First-principles data

[HSE06 (partly with r2SCAN force constants) + T-matrix and Boltzmann transport] GaInO4Zn [R3m], N-for-O substitution (N_O), ordered model, (3 Ga + 1 Zn)-coordinated O site, charge -1, no free-carrier scattering, 1e20 defects/cm³, averaged over directions (remark: the same calculation in r2SCAN missed its lab check on dopants that give free carriers; the defect's scattering is probably a little low; the real, disordered material conducts heat much less well): lattice thermal conductivity at 200 K = 42.0 W/(m K), lattice thermal conductivity at 400 K = 17.2 W/(m K), lattice thermal conductivity at 600 K = 10.8 W/(m K)
[ωB97M-V/C-PCM//B3LYP-D4] reaction Al(OH)2(H2O)-OAl(OH)2(H2O) + HO2⁻ (aq, Al-O cleavage, anion O-O bond kept, Al2O3 cluster model), 3 further explicit waters, etchant at 1 mol/L, a path on which the metal first binds the new group (remark: this method missed its lab check; the metal has fewer neighbors than in many solids, so may react far more easily than its film; the metal may hold too few waters; ωB97M-V's barriers on metals are below measured ones; forms with a further bridge, which can be much lower, were left out): Gibbs energy barrier at 25 °C (largest rise from the reactants or any minimum reached first) = 55.0 kJ/mol, log10 of the Eyring rate per bond in s⁻¹ (25 °C, 1 mol/L of etchant) = 3.1
[HSE06 + Boltzmann transport with a constant mean free path] BaSi [Cmcm], r2SCAN structure, axes c < a < b (remark: the same calculation in r2SCAN missed its lab check; the mean Hall coefficient's sign depends on the scattering that is assumed; so anisotropic that a polycrystal's value can lie far from the mean): ordinary weak-field Hall coefficient at 295 K (negative if electron-like) (field along a) = -44.3 ×10⁻¹⁰ m³/C, ordinary weak-field Hall coefficient at 295 K (negative if electron-like) (field along b) = 67.3 ×10⁻¹⁰ m³/C, ordinary weak-field Hall coefficient at 295 K (negative if electron-like) (field along c) = -58.1 ×10⁻¹⁰ m³/C, ordinary weak-field Hall coefficient at 295 K (negative if electron-like) (averaged over directions) = -11.7 ×10⁻¹⁰ m³/C
[HSE06 on r2SCAN geometries] amorphous In-Ga-Zn oxide (In:Ga:Zn = 4:2:3), O atom (bonded to 3 In; to 3 In and 1 Zn without the defect; 2.67 Å from the defect) at an O vacancy holding one H (charge -1; as H on metal; the missing O was bonded to 1 In, 1 Ga and 2 Zn; nearest metals Ga at 1.7 Å, Zn at 2.1 Å, In at 2.5 Å, Zn at 2.9 Å and Zn at 3.5 Å) (remark: such values missed their lab check; a learned potential made the glass; it may ionize in a larger cell; metals trap two of the electrons, and in HSE06 such forms are almost never as stable as charge +1): quadrupole coupling C_Q of ¹⁷O = 4.99 MHz
[GGA-PBEsol] Ta [Im-3m], (3 3 -2) facet, unreconstructed, vicinal to (110) (remark: not checked against measurements): surface energy = 2.93 J/m²
[a mean-field microkinetic model on RPBE//rev-vdW-DF2 (worse than guessing on published processes)] WSi2 film grown by thermal ALD from sequential WOCl4 and SiH4 exposures, in that order, on Si-terminated tetragonal-phase WSi2(112), doses: 10 Pa for 2 s then 100 Pa for 10 s, with 5 s purges (remark: this model missed its lab check; some by-products' volatility is assumed; saturation is unsure, as dense layers rebuild the surface; no growth of WSi2, with solid SiO2 favoured; that may be false, as this functional puts deposition too far uphill): net Si growth per cycle (100 °C) = 0.00 atoms/nm², net W growth per cycle (100 °C) = 0.00 atoms/nm², net Si growth per cycle (200 °C) = 0.00 atoms/nm², net W growth per cycle (200 °C) = 0.00 atoms/nm²
[r2SCAN-D4/SMD//B3LYP-D4] OH⁻-induced splitting of the Si–N bond of the water-solvated silicon nitride cluster SiF3-NHSiH3, 3 further explicit waters, etchant at 1 mol/L, associative path (remark: this method missed its lab check; ωB97M-V's Si-N barriers are far below those from measured etch rates): Gibbs energy barrier at 25 °C (largest rise from the reactants or any minimum reached first) = 49.5 kJ/mol, log10 of the Eyring rate per bond in s⁻¹ (25 °C, 1 mol/L of etchant) = 4.1
[r2SCAN on HSE06 geometries] β-Si3N4 [P63/m], Ge on Si's site next to a vacancy of Si, charge -1, spin 1/2, about C1 symmetry, nucleus: N with 2 Si at 1.69 Å, with the most spin: quadrupole coupling eQVzz/h of ¹⁴N = 5.06 MHz, net spin on the atom (in its Voronoi cell) = 0.744 electrons